Simulation summary

According to rev-vdW-DF2, an antimony-for-sulfur substitution (2-fold site) in a sheet of S3 Sn2 (substitution level 1/18) (remark: doubtful) has a work function φ of 5.05 eV.
According to DFT-HSE06, the (100) As1 Nb1 O1 Y1 surface (P4/nmm, no. 129) (9.8 Å thin film) (remark: doubtful: it includes the strain energy of another functional's geometry) has a surface energy σ of 1.58 J m-2.